Computed values

Compound  Space group  Method  Volume per atom [Å3/atom]
HfOF2  P4/mmm  hybrid DFT (HSE06)  17.1